1. SiO₂ film on the Si(001) substrate in model 4, Si atom (bonded to 4 O at 1.53 to 1.69 Å; 1.5 Å from the defect's centre; 8.0 Å into the amorphous SiO2 from the interface) at an O dangling bond (backed by one Si) (charge -1; 7.5 Å into the amorphous SiO2 from the interface) in a stack: HSE06 (remark: one small model of the interface) ground-state IAO charge of Si 1.71 e
2. slab model of the orthorhombic Pca21 ZrO₂ (011) surface (free-standing, 8 cation layers), polar axis [001], coverage of 3 H₂O per 38 Å² on each face, with 1 H⁺ per 38 Å² shifted from the positive face to the negative face: r2SCAN+rVV10 (remark: not checked against measurements) mean cation Bader charge Q_B in cation layer 7 from the positively polarised surface 2.68 e, mean cation Bader charge Q_B in cation layer 8 from the positively polarised surface 2.67 e
3. diamond cubic Si in Fd-3m, N on Si's site next to a vacancy of Si, charge 0, spin 1/2, about Cs symmetry, nucleus: Si with 3 Si at 2.33 to 2.34 Å, with the most spin: DD-PBE0 on HSE06 geometries (remark: the isotropic part lacks core polarization) Si-29 contact hyperfine constant -256 MHz, ²⁹Si anisotropic HFCC A_aniso (A∥ = A_iso + 2A_aniso) -52.2 MHz
4. uncovered (0001) face of ruthenium, C atom (bonded to 3 H and Si; one of 3 alike) of intact adsorbed SiMe3(OEt), at a coverage of 0.99/nm²: r2SCAN ΔSCF on r2SCAN+rVV10 geometries (remark: its lab check passed, but had no case like this; at best metastable, as a reacted form is lower; the hole is probably overscreened in this small cell; a charge-transfer final state, so the main line may lie higher) C 1s core-electron binding energy (CEBE) from E_F on a scale anchored to one measured line 285.17 eV
5. freestanding (101)-oriented tetragonal HfO₂ (P42/nmc) thin film with a thickness of 6 cation layers, indexed on a 3.6 × 3.6 × 5.2 Å cell, bare, doped with 1 Si for Hf per 45 Å² cell, dopants in the second cation layer: r2SCAN on r2SCAN+rVV10 geometries (remark: not checked against measurements) Si substitution energy referenced to α-cristobalite (taken up) and monoclinic HfO₂ (given off) 0.747 eV per Si, Δ(E_vac,near − E_vac,far) on doping (faces near to and far from the dopants) 0.18 eV
6. a-HfO₂ slab with 6.7 surface OH per nm², reaction [C5H7O2]* + Hf(OtBu)4 → OtBu* + [C5H7O2]Hf(OtBu)3* (Hf(OtBu)4 = tetrakis(tert-butoxo)hafnium) at a full inhibitor layer of acetylacetone (enol) (bound by Hacac + OH* → C5H7O2* + H2O; 3.3 per nm²), surface cell area 1.19 nm²: r2SCAN+rVV10 (remark: an unconfirmed saddle; one patch of a glass that a learned potential made) shortest of the 4 reacting Hf–O distances at the transition state 2.04 Å, r_TS(Hf–O), longest of 4 reacting contacts 3.52 Å
7. the reaction Pt(PF3)3* → Pt(PF3)2* + PF3* on Si-terminated PtSi(011) (axes b < a < c): r2SCAN+rVV10//rev-vdW-DF2 (remark: the same calculation in rev-vdW-DF2 missed its lab check) E_a from the adsorbed reactant 0.48 eV
8. reaction 1/2 [RhCl(PF3)2]2(g) + 1/2 H2O(g) → Rh(s) + 2 PF3(g) + 1/4 O2(g) + HCl(g): ωB97M-V with measured sublimation enthalpies (remark: this method missed its lab check) reaction enthalpy at 298 K 1.80 eV
9. a-Si₃N₄ with 4.3 NH₂/nm² and 4.3 NH/nm², BCl3 adsorbed, surface cell area 1.16 nm²: r2SCAN+rVV10 (remark: includes a surface proton's move; one patch of a glass that a learned potential made; the slab has a lower form) adsorption-induced change in cell dipole moment, positive with the positive end outward -1.03 e Å, ZPE correction to E_ads 0.10 eV, molar entropy of adsorption (harmonic) at 250 °C and 1 bar -178 J/(mol K)
10. gas-phase dissociative electron attachment e⁻ + Rh(allyl)3 → Rh(allyl)2⁻ + allyl: PBE0-D3(BJ)//ωB97X-D3(BJ) (remark: not checked against measurements) thermochemical onset at 0 K 0.53 eV
11. single silicon vacancy near the boundary between SiO₂ and (001) Si₀.₇₅Ge₀.₂₅ epitaxially strained to Si, 2.0 Å from the interface 2 plane, in Si₀.₇₅Ge₀.₂₅, coordinated to 4 Si: HSE06 (remark: one site in one model) M_tot (spin) for charge state +2 0.00 μ_B, d_min(Si–Si) across the vacancy, q = +2 2.32 Å
12. a-InGaZnO (In:Ga:Zn = 5:1:6), O atom (neighbours Ga at 1.85 Å (which has 4 O), Zn at 2.03 Å (4 O), In at 2.13 Å (5 O); 3.26 Å from the defect) at an O vacancy (charge +2; the missing O was bonded to 3 In; nearest metals In at 2.3 Å, In at 2.5 Å, In at 3.0 Å, In at 3.2 Å and In at 3.3 Å): r2SCAN with half a core hole (remark: such values missed their lab check; a learned potential made the glass; includes a lasting rearrangement of the glass) O K-edge absorption onset shift relative to the same atom without the defect -0.53 eV, defect-induced shift of the same atom's O K-edge absorption centroid 0.27 eV
13. gaseous InEt3, name: triethylindium: ωB97M-V without VV10//ωB97X-D3(BJ) magnitude of the dipole moment 0.03 D
14. wurtzite AlN with Ga on 50% of the cation sites, stress-free, one quasi-random Al24Ga24N48 cell, lowest unconstrained path found for polarization reversal in 48 formula units: r2SCAN+rVV10 (remark: not checked against measurements) energy barrier to polarisation reversal, ΔE_b 106.9 meV per formula unit
15. a-InGaZnO (In:Ga:Zn = 4:2:3), O atom (bonded to 2 In and 2 Zn; 3.59 Å from the defect) at an O vacancy holding one H (charge -1; as H on metal; the missing O was bonded to 2 In and 2 Ga; nearest metals In at 1.5 Å, Zn at 1.7 Å, In at 2.3 Å, Ga at 2.8 Å and Ga at 3.7 Å): r2SCAN (remark: such values missed their lab check; a learned potential made the glass; metals trap two of the electrons, and in HSE06 such forms are almost never as stable as charge +1) ¹⁷O quadrupolar coupling constant C_Q -2.23 MHz, asymmetry parameter η of the electric field gradient tensor 0.25
16. clean (111) facet of Cu, reaction Hf(NMe2)4 → C8H23HfN4* + H* (by C-H scission; Hf(NMe2)4 = tetrakis(dimethylamido)hafnium) at a full inhibitor layer of 2,2,6,6-tetramethyl-3,5-heptanedione (enol) (bound by Hthd → C11H19O2* + ½ H2; 1.3 per nm²), surface cell area 1.48 nm²: r2SCAN+rVV10 (remark: the inhibitors move aside, over an unknown barrier) Bader charge on the reacting Cu atom in the transition state 0.08 e, Bader charge on the reacting C atom in the transition state 0.55 e, Bader charge on the reacting H atom in the transition state -0.27 e
17. amorphous InGaZnO₄ (a-InGaZnO₄), O atom (bonded to 1 In, 1 Ga and 2 Zn; 3.02 Å from the defect) at an O vacancy holding one H (charge +1; as H on metal; the missing O was bonded to 2 In and 1 Zn; nearest metals In at 2.1 Å, In at 2.1 Å, Zn at 2.3 Å, Ga at 2.9 Å and Zn at 3.1 Å): LAK on r2SCAN geometries (remark: such values missed their lab check; a learned potential made the glass; the structure isn't a minimum in HSE06) ¹⁷O quadrupolar coupling constant C_Q 2.84 MHz
18. tetragonal BaTiO₃ in P4mm, No. 99, nickel substituting for titanium (Ni_Ti): HSE06 (remark: the perfect host is probably unstable at 0 K; this charge state isn't settled) shortest Ni–O bond length, q = 0 1.81 Å, magnitude of the Ni displacement from its lattice site for defect charge 0 0.12 Å, shortest Ni–O bond length, q = -2 2.08 Å, magnitude of the Ni displacement from its lattice site for defect charge -2 0.09 Å, shortest Ni–O bond length, q = -4 2.06 Å, magnitude of the Ni displacement from its lattice site for defect charge -4 0.08 Å
19. amorphous indium-gallium oxide (2:1 In:Ga), O atom (bonded to 2 In and 2 Ga; 3.65 Å from the defect) at interstitial H (charge +1; as a hydroxyl; nearest metals In at 2.5 Å, In at 2.6 Å, Ga at 2.6 Å, In at 2.6 Å and In at 2.7 Å): HSE06 on r2SCAN geometries (remark: such values missed their lab check; a learned potential made the glass) ¹⁷O quadrupolar coupling constant C_Q 2.73 MHz
20. H absorbed interstitially just under the Si-terminated (112) surface of WSi₂ (tetragonal), H coverage 9.7 atoms/nm² (8 per cell), most weakly bound atom at its most stable site 2.15–4.3 Å below the surface, the rest staying adsorbed: RPBE on rescaled rev-vdW-DF2 geometries (remark: the same calculation in rev-vdW-DF2 missed its lab check on pure metals) energy referenced to hydrogen adsorbed on the surface 1.45 eV
21. rearranged model of amorphous Al₂O₃ with OH termination in which bromine replaces 0.9 OH groups per square nanometer, 1.11 nm² supercell: r2SCAN+rVV10 (remark: one patch of a glass that a learned potential made) valence band maximum of the slab's upper half relative to vacuum -6.22 eV, lowest unoccupied state in the upper half of the slab, referenced to the vacuum level -1.98 eV
22. Ba5 Pb3 in I4/mcm, No. 140: r2SCAN (remark: the structure isn't fully relaxed) lattice parameter a 9.144 Å, unit-cell edge length c 17.350 Å; vs measured: a = 9.04, c = 16.816 Å (tI32)
23. interstitial fluorine in amorphous indium gallium zinc oxide (In:Ga:Zn = 3:2:1), site where it relaxes to a fluoride ion in charge state -1, d(F–Zn) = 2.00, 2.40 Å, d(F–In) = 2.26 Å, E_F = E_CBM, μ_F = ½E(F₂): r2SCAN (remark: a learned potential made the glass; not checked against measurements; one site in one model) ΔE_f (charge -1) -2.90 eV
24. 1,3-dimethylimidazol-2-ylidene adsorbed on TiN(111), with a full layer of O in the places of the next N, undissociated, 1.08 molecules/nm²: vdW-DF2 (remark: not checked against measurements; an idealized termination; a bond of the surface opens) E_slab+ads − E_slab − E_ads,free -2.23 eV
25. Cu-on-Al substitutional defect at a CsCl-type RuAl Σ5 (310)[001] symmetric tilt CSL boundary, number of solute atoms per unit GB area = 1.18 nm⁻²: PBEsol (remark: not checked against measurements) segregation energy relative to the equivalent site in bulk RuAl (negative if bound), most stable site -0.82 eV
26. reaction AlH(MeCp)* → Al(MeCp)* + H* on Al/Sc-terminated Al3Sc(111): optB88-vdW//rev-vdW-DF2 (remark: the same calculation in rev-vdW-DF2 missed its lab check) E_a from the adsorbed reactant 0.25 eV
27. dissociation of gaseous CH₃OO into O₂ and CH₃, parent molecule: methylperoxyl radical: ωB97M-V//ωB97X-D3(BJ) (remark: not checked against measurements) ΔE_diss(0 K) 1.35 eV
28. •Ge≡Ge3 defect near the GeO₂/Ge(001) interface, 0.8 Å into the Ge from interface 1, Fermi level at the VBM of Ge, against H₂ molecules: r2SCAN (remark: one site in one model; not checked against measurements) formation energy relative to the H-passivated site (q = 0) 0.71 eV, formation energy relative to the H-passivated site (q = -1) 0.57 eV
29. amorphous In-Ga-Zn oxide (In:Ga:Zn = 3:1:2), Ga atom (bonded to 4 O; 3.19 Å from the defect) at an O vacancy (charge +2; the missing O was bonded to 2 In and 1 Zn; nearest metals Zn at 2.0 Å, In at 2.3 Å, In at 2.6 Å, Ga at 3.2 Å and Zn at 3.3 Å): HSE06 on r2SCAN geometries (remark: such values missed their lab check; a learned potential made the glass) NQCC C_Q for Ga-71 9.2 MHz
30. gas-phase reaction Bi(NMe2)2 → Bi(NMe2) + NMe2: a collision-limit estimate on PBE0-D3(BJ) (remark: not checked against measurements; a ground state's spin is unsure) upper bound on log10(k∞/s⁻¹) at 200 °C 5.6, upper bound on log10(k∞/s⁻¹) at 300 °C 8.0, upper bound on log10(k∞/s⁻¹) at 400 °C 9.7
31. the reaction MoO(HCl)(NH2)Cl* → MoO(NH2)Cl* + HCl* on Mo/N-terminated β-Mo2N(001): optB88-vdW//rev-vdW-DF2 (remark: this method puts whole depositions too far uphill) reaction energy with each species adsorbed separately -0.24 eV
32. slab model of the orthorhombic Pca21 Hf₀.₅Zr₀.₅O₂ (011) surface (free-standing, 8 cation layers), polar axis along c, alternating Hf and Zr planes, 3 HF adsorbed per 37 Å² surface cell on each side: r2SCAN on r2SCAN+rVV10 geometries (remark: not checked against measurements; sensitive to the arrangement of H) E_vac(P+ face) − E_vac(P− face) -1.58 eV